Computed values

Compound & System & Method & Q_Bader(Y), mean [e] & Q_Bader(Hf), mean [e] & Q_Bader(O), mean [e] \\
\hline
yttrium-doped HfO2 in the polar Pca2_1 phase, Y on 12.5% of cation sites with compensating V_O on 3.12% of O sites & (111) layer biaxially strained by -2%, one Hf28Y4O62 quasirandom cell, no configurational averaging & r²SCAN+rVV10 & 2.24 & 2.72 & -1.37 \\